Simulation summary

| Compound | Symmetry | Case | Theory | Remark | Hf-177 isotropic HFCC [MHz] | Dipolar ¹⁷⁷Hf hyperfine coupling constant T (A∥ = a_iso + 2T) [MHz] |
|---|---|---|---|---|---|---|
| HfO2 | Pca21 | Al on Hf's site next to Sc on Hf's site, charge -1, spin 1/2, about C1 symmetry, nucleus: Hf with 7 O at 2.05 to 2.25 Å, 3.61 Å from the atom with the most spin | DD-PBE0 on HSE06 geometries | this charge is never the stable one; the electron may be partly the host's own; the isotropic part lacks core polarization | -6.74 | 0.24 |